Computed values

| Compound | Symmetry | Case | Functional | Remark | Result |
|---|---|---|---|---|---|
| H/4H-SiC(0001) (1 ML, Si on-top sites) | - | band of the skeletal bend at Mo bonded to Cl, two O and Si (mixed with the Mo-Cl stretch of Cl bonded to Mo; one mode per cell) at the reacting site after the step Si-H* + MoO2Cl2 → Si-MoO2Cl* + HCl, computational cell 1.0 nm² in area | PBEsol | not checked against measurements; the product may have lower forms; rough, from few k-points | in-plane IR intensity per cell (x + y) 1.3 km/mol |
| baddeleyite-type hafnium oxide | - | N interstitial neighboring the N interstitial (N(i)–N(i)), charge -1, spin 1/2, about Ci symmetry, nucleus: N with 1 N at 1.16 Å and 3 Hf at 2.12 to 2.82 Å, part of the defect and with the most spin, mean of 2 alike | PBEsol on HSE06 geometries | - | ¹⁴N isotropic hyperfine coupling constant 2.68 MHz; ¹⁴N anisotropic hyperfine constant b (A∥ = a + 2b) 17.3 MHz; CQ(¹⁴N) 3.20 MHz; Voronoi atomic spin population ρ 0.327 electrons |
| aqueous conversion of [Cd(NO3)(H2O)5]⁺ (distorted pentagonal bipyramidal, singlet, ligand bound by 2 O) to [Cd(NO3)(H2O)5]⁺ (octahedral, singlet, ligand bound by 1 O) | - | ligand, in any protonation state: nitrate | ωB97M-V/SMD//B3LYP-D4 with no outer waters | not checked against measurements | standard Gibbs energy change at 25 °C 8.9 kJ/mol |
| C2H4 on clean CoSi2(111) with a Si-Co-Si trilayer termination | - | undissociated, 0.91 molecules/nm² | rev-vdW-DF2 | distant slab atoms move, so it may depend on the cell's size | shortest C-Si bond length between adsorbate and surface 1.95 Å |
| rutile germanium dioxide | - | Nb on the Ge site (NbGe), charge +1, atom: O with 2 Ge at 1.89 Å and 1 Nb at 1.97 Å, 2.0 Å from the defect | r2SCAN ΔSCF | such values missed their lab check | EB(O 1s) − EB(O 1s, perfect crystal) 0.44 eV; initial-state contribution to the O 1s core-level shift relative to the perfect crystal 0.61 eV; core-hole screening component of the oxygen 1s XPS chemical shift vs. the defect-free crystal -0.17 eV |
| Sr⁺ + S + 2e⁻ channel of gas-phase SrS electron ionization | - | - | ωB97M-V//ωB97X-D3(BJ) | not checked against measurements | thermochemical reaction threshold ΔE(0 K) 9.13 eV |
| carbon at the coincidence-lattice interface of rhodium (111) with the (0001) face of β-phase Si3N4 | - | 1.56 nm² of interface per solute atom, surface cell ratio 25:3, relative rotation 30°, residual Si3N4 strain 2% / 2% | RPBE | the same calculation in r2SCAN missed its lab check; an idealized interface, with no sites tried inside the Si3N4 | change in Griffith work of interfacial separation per solute atom (Rice-Wang, negative if embrittling), solute on the rhodium fracture surface 0.19 eV |
| a single Mo adatom at a close-packed step of Cu(100) | - | - | r2SCAN+rVV10 | this method missed its lab check on barriers; the adatom is metastable, as it's lower once it enters or rearranges the surface | hopping activation energy on the upper side of the step, on the terrace 0.435 eV; step-edge diffusion barrier (hopping along the step's foot) 0.282 eV; step-down diffusion barrier via the hopping mechanism, relative to the upper-edge site 0.810 eV; ES barrier for descent by hopping, E_saddle(step) − E_saddle(terrace) 0.456 eV; activation energy for step descent via the exchange mechanism, starting at the upper edge 0.523 eV; EES (exchange), descent saddle relative to terrace saddle 0.169 eV |
| reaction SiH2FCl(g) + e⁻ → SiH2F⁺(g) + Cl(g) + 2e⁻ | - | - | ωB97M-V//ωB97X-D3(BJ) | not checked against measurements | thermochemical reaction threshold ΔE(0 K) 12.90 eV |
| α-quartz SiO2(0001) with 9.7 geminal silanols per nm² | - | etch step (*O)2Si(OH)2 + H2O(g) → (*O)Si(OH)3 + *OH (H2O breaking the Si-O back bond, with a neighbouring group of the surface as the proton's relay), 1.44 nm² cell | r2SCAN+rVV10 | not checked against measurements | binding energy of the reactant to the surface (negative if bound) -0.54 eV; product energy minus the sum of the isolated reactant energies 0.81 eV; reaction energy from separated reactants to product at the most favorable site found 0.04 eV |
| pristine Ru(0001) | - | reaction Si(nPr)Cl3 → SiC3H7* + Cl* + Cl* + Cl* (Si(nPr)Cl3 = trichloro(propyl)silane), 1.01 nm² of surface per supercell | r2SCAN+rVV10 | - | Bader net atomic charge of the reacting Si at the saddle point 2.76 e |
| ZrO2 in the polar orthorhombic Pca2_1 structure with Al replacing 6.25% of the cations and O vacancies on 1.56% (compensating) and 1.56% (uncompensated) of the O sites | - | fully relaxed, single Zr30Al2O62 SQS | r2SCAN+rVV10 | not checked against measurements | εr^S (static, mean) 27.3; mean optical dielectric constant 5.17; static relative permittivity εr along the long axis a at constant strain 21.6; ε22^S (static) 27.3; static relative permittivity εr along the polar c-axis at constant strain 33.1 |
| Lu1 Rh1 | Pm-3m | structure optimized with r2SCAN | LAK | - | ballistic conductance per unit area across the (001) plane 0.443 ×10¹⁵ S/m²; ballistic conductance per unit area across the (110) plane 0.472 ×10¹⁵ S/m²; ballistic conductance per unit area across the (111) plane 0.482 ×10¹⁵ S/m² |
| gaseous Zr(MeCp)2Me(OMe) | - | name: methoxo(methyl)bis(methylcyclopentadienyl)zirconium | ωB97X-D3(BJ) | - | Hirshfeld atomic charge of Zr 0.53 e; least positive Hirshfeld charge on one methylcyclopentadienyl ligand -0.04 e; most positive Hirshfeld charge on one methylcyclopentadienyl ligand -0.02 e; charge on the methyl ligand from Hirshfeld population analysis -0.24 e; q_Hirshfeld(OMe) -0.22 e |
| an isolated pair of neutral Te and Bi atoms | - | lowest electronic state found, relative to the separate atoms | scalar-relativistic PBE0 | not checked against measurements; lacks spin-orbit coupling, which matters here | energy relative to the separated atoms at R = 1.2 Å 161.1 eV; energy relative to the separated atoms at R = 1.3 Å 106.7 eV; energy relative to the separated atoms at R = 1.4 Å 71.41 eV; energy relative to the separated atoms at R = 1.5 Å 47.88 eV; energy relative to the separated atoms at R = 1.6 Å 31.87 eV; energy relative to the separated atoms at R = 1.8 Å 13.04 eV |
| AlN(0001) with 75% NH2 and 25% NH3 on the top-layer Al sites | - | surface Al atom (bonded to 4 N; 1.8 Å below the surface's top heavy atom; one of 12 alike) | r2SCAN+rVV10 | the slab has an unscreened polarization field | d_min(Al–N) 1.85 Å; distance from Al to its farthest bonded N neighbor 1.90 Å |
| amorphous InGaZnO4 of low density (5.24 g/cm³) | - | O atom (bonded to 2 In and 2 Zn at 2.05 to 2.23 Å), defect-free, quenched sample 7 | HSE06 on r2SCAN geometries | such values missed their lab check; a learned potential made the glass | NQCC C_Q for ¹⁷O 6.37 MHz |
| CH3C(CH2)OH* → CH3C(CH)OH* + H* on Al/Co-terminated CoAl(110) | - | - | harmonic transition-state theory on optB88-vdW//rev-vdW-DF2 | the same calculation in rev-vdW-DF2 missed its lab check on barriers | base-10 logarithm of the forward reaction rate constant in s⁻¹ at 200 °C 11.4; base-10 logarithm of the forward reaction rate constant in s⁻¹ at 300 °C 11.7; base-10 logarithm of the forward reaction rate constant in s⁻¹ at 400 °C 12.0; log₁₀(k_−1/s⁻¹), reverse step, per site with θ = 1 for each reacting adsorbate, T = 300 °C 7.7; log₁₀ of the surface reaction probability per collision from the gas phase at 300 °C 0.0 |
| gaseous GeCl | - | name: chlorogermylidyne radical | ωB97X-D3(BJ) | - | Hirshfeld atomic charge of Ge 0.20 e; Hirshfeld atomic charge of Cl -0.20 e; Hirshfeld atomic spin population of germanium 0.90; Hirshfeld atomic spin population of chlorine 0.10 |
| the gas-phase ligand exchange NbF5 + Zn(C2H5)2 → Nb(C2H5)F4 + Zn(C2H5)F | - | - | ωB97M-V//ωB97X-D3(BJ) | not checked against measurements | ΔH_rxn at 298 K 32.6 kJ/mol; reaction free energy ΔG at 100 °C and 1 bar 29.5 kJ/mol; reaction free energy ΔG at 200 °C and 1 bar 28.4 kJ/mol; reaction free energy ΔG at 300 °C and 1 bar 27.3 kJ/mol; reaction free energy ΔG at 400 °C and 1 bar 26.2 kJ/mol |
| CH3CHC on the γ-TiAl(110) surface terminated by Al | - | - | rev-vdW-DF2 | this method missed its lab check | formation energy ΔEf with respect to gaseous CH4 and H2 2.54 eV |
| freestanding ZrO2 membrane with (110) faces and 8 cation layers, derived from the monoclinic P21/c polymorph | - | 1 O replaced by NH on each surface per 39 Å² cell | r2SCAN+rVV10 | the same calculation in HSE06 missed its lab check; sensitive to the arrangement of H; the k-mesh can miss a band edge | ionisation energy I from bulk Ev (mean of top and bottom faces) 5.82 eV |
| reaction MoOCl4(g) + 4/3 CH3OH(g) → Mo(s) + 1/3 CO2(g) + CO(g) + 4 HCl(g) + 2/3 H2O(g) | - | - | ωB97M-V with measured sublimation enthalpies | this method missed its lab check | ΔrH(298 K) -0.04 eV |
| wurtzite Al0.75Sc0.25N alloyed with La at 16.7% of the cation sites | - | (0001)-oriented film at -2% biaxial strain, single Al28Sc12La8N48 special quasirandom structure | r2SCAN+rVV10 | - | mean Born effective charge of nitrogen at right angles to the c axis -2.98 e; mean Z*zz of N (z ∥ c) -3.08 e |
| interstitial H near the interface of SiO2 on Si(001) (model 2) | - | 0.4 Å into the Si from interface 2, bonded to 2 Si at charge +1, bonded to 1 Si at charge -1 | HSE06 | one site in one model; its depth differs with its charge | net magnetic moment (spin only) in charge state +1 0.00 μ_B; length of the shortest bond formed by the H atom, with Si, charge state +1 1.577 Å; Q(H) from IAO analysis, charge state +1 -0.13 e |
| CH3NHCH2CH2 on Ni(111) | - | - | RPBE//rev-vdW-DF2 | the same calculation in rev-vdW-DF2 missed its lab check | ΔE_form with CH4, NH3 and H2 gases as the energy reference 3.49 eV |
| amorphous Si3N4 with 4.3 NH2 and 4.3 NH per nm² | - | reaction C6H4N3* + H* → benzotriazole at a full inhibitor layer of benzotriazole (bound by benzotriazole + NH2* → C6H4N3* + NH3; 3.4 per nm²), 1.16 nm² cell | r2SCAN+rVV10 | this method missed its lab check on layers' densities and losses; its edge-sharing tetrahedra may be unusually reactive; one patch of a glass that a learned potential made; the products lie above the transition state; the saddle may be that of another motion; the slab has a lower form | energy barrier to reaction 3.16 eV; maximum barrier from a local minimum on the reaction path 3.33 eV |
| amorphous Al2O3 with 7.2 OH/nm² | - | pyrrole adsorbed, 1.11 nm² of surface per supercell | r2SCAN+rVV10 | not checked against measurements; includes a surface proton's move; one patch of a glass that a learned potential made; the slab has a lower form | ΔE_ads for the molecularly adsorbed state (negative = stable) -0.99 eV |
| amorphous 1:4:1 indium-gallium-zinc oxide | - | O atom (bonded to 1 In and 2 Ga at 1.87 to 2.02 Å), pristine, quenched model 1 | LAK on r2SCAN geometries | such values missed their lab check; a learned potential made the glass | NQCC C_Q for ¹⁷O 6.68 MHz |
| a-In-Zn-O (cation ratio In:Zn = 1:1) | - | O atom (bonded to 3 In and 1 Zn; 2.61 Å from the defect) at an O vacancy (charge +2; the missing O was bonded to 2 In and 2 Zn; nearest metals Zn at 2.3 Å, In at 2.5 Å, In at 2.7 Å, Zn at 3.1 Å and Zn at 3.2 Å) | r2SCAN | such values missed their lab check; a learned potential made the glass | NQCC C_Q for ¹⁷O 2.32 MHz; EFG asymmetry parameter η 0.21 |
| CuAl2 | I4/mcm | Fe migration by the vacancy mechanism, on Al's site, paired with a vacancy of Al | optB86b-vdW on r2SCAN geometries | the same calculation in r2SCAN missed its lab check; an upper bound; a lower path may be missing | Q at fixed vacancy concentration 0.68 eV |
| gaseous TeHCl | - | name: chlorohydridotellurium | ωB97M-V without VV10//ωB97X-D3(BJ) | - | permanent electric dipole moment 1.82 D |